Simulation summary

With PBEsol, we obtain for Li4CoZnIn2 in R3m (+1.6% biaxial strain in the (10-10) plane, other dimensions held) a calculated band gap of 0.00 eV. Calculations on TaSbSe5 in I4mm with MACE-MPA-0 (machine-learned potential) yield an average volume per atom of 47.4 Å³ per atom. Calculations on GeSiN2O in Cc (+2% uniaxial strain along [010]) with rVV10 (remark: doubtful) yield a hole effective mass (harmonic mean over directions) of 4.916 m0. With GFN1-xTB (tight binding), we obtain for Ga3AlP3As in Cm (+3% biaxial strain in the (010) plane) an average volume per atom of 23.4 Å³ per atom. Calculations on Ta2AsP in P-6m2 with r2SCAN yield an average volume per atom of 16.5 Å³ per atom. Calculations on Pd2Mg3 in P-3m1 with PBEsol yield a ρλ along the c-axis of 9.526 10⁻¹⁶ Ω m². Calculations on Zr4C3N in R-3m (-2.25% biaxial strain in the (0001) plane) with vdW-DF2 yield an average volume per atom of 13.2 Å³ per atom. Calculations on TaPtGe in P4/nmm with PBE yield a DOS near E_F (about ±0.2 eV) of 0.673 states/eV per atom. Calculations on a sheet of Sb2S3 with HSE06 yield a calculated band gap of 2.07 eV. Calculations on a freestanding sheet of titanium diselenide (+0.5% biaxial strain in its plane) with revPBE yield a vacuum work function of 5.22 eV. With GFN1-xTB (tight binding), we obtain for Ge3Si in Cm (+1.5% biaxial strain in the (001) plane) an average volume per atom of 24.1 Å³ per atom. With PBEsol, we obtain for Pb2SeTe in R-3m an average volume per atom of 30.8 Å³ per atom. With PBEsol, we obtain for HfGe2TiO8 in C2/m an ε_s of 31.9. Calculations on W3MoS4Se4 in Pm (-1.5% uniaxial strain along [010]) with r2SCAN+rVV10 (remark: doubtful) yield a CBM effective mass of 0.59 m0. Calculations on Ru2VN3 in P-6 with PET-OMat-S (machine-learned potential) (remark: without LO-TO splitting) yield a top zone-centre optical mode of 623 1/cm. Calculations on HfTe2 in P-3m1 with MS2 yield a DOS near E_F (about ±0.2 eV) of 0.285 states/eV per atom and an average electron speed at the Fermi level of 5.175 10⁵ m/s.